First-principles data

Compound	Symmetry	System	Theory	Remark	Total energy with respect to the P3m1 configuration with 40% unlike-atom pairs [meV per atom]
TaNbMo2C2	P3m1, #156	P3m1 atomic arrangement with 20% mixed pairs	PET-OMat-S (machine-learned potential)	-	7.305
In2GaAlN4	P3m1, #156	P3m1 atomic arrangement with 20% mixed pairs	GFN1-xTB (tight binding)	-	2.183
Ga2TeSe	P3m1, #156	P3m1 atomic arrangement with 10% mixed pairs	DFT (LDA)	doubtful: it includes the strain energy of another functional's geometry	0.514
Cd2HgZnS4	P3m1, #156	P3m1 atomic arrangement with 10% mixed pairs	DFT-PBEsol	-	-1.015
Hg2MgZnS4	P3m1, #156	P3m1 atomic arrangement with 10% mixed pairs	DFT-PBEsol	-	-1.249
Cd4SSe2Te	P3m1, #156	P3m1 atomic arrangement with 30% mixed pairs	Stillinger-Weber (force field)	-	0.117
MgCdZn2O4	P3m1, #156	P3m1 atomic arrangement with 30% mixed pairs	TPSS	doubtful: it includes the strain energy of another functional's geometry	1.531
Mg2CdZnO4	P3m1, #156	P3m1 atomic arrangement with 20% mixed pairs	LDA+U	doubtful: it includes the strain energy of another functional's geometry	4.180
InGaAl2P4	P3m1, #156	P3m1 atomic arrangement with 10% mixed pairs	DFT-PBE	doubtful: it includes the strain energy of another functional's geometry	-0.133
Janus SnSSe	P3m1	P3m1 order with 50% unlike pairs	r²SCAN+D3(BJ)	-	0.832
MgCd2ZnS4	P3m1, #156	P3m1 atomic arrangement with 20% mixed pairs	DFT-PBEsol	-	0.172
Sc2InGaN4	P3m1, #156	P3m1 atomic arrangement with 30% mixed pairs	DFT-PBE	-	-2.572
TaNbSi2C4	P3m1	P3m1 order with 20% unlike pairs	PET-OMat-S (machine-learned potential)	-	-84.96
Ga2InAlP4	P3m1	P3m1 order with 10% unlike pairs	TPSS	doubtful: it includes the strain energy of another functional's geometry	-1.195